Calculated properties

- LiBaHf2F11 [I4/m]: r2SCAN hole mass (in the ab plane) 15 m_e, hole mass (along c) 5.5 m_e